DFT results

[PET-OMat-S (machine-learned potential)] V3S2 (R32): volume = 14 Å³ per atom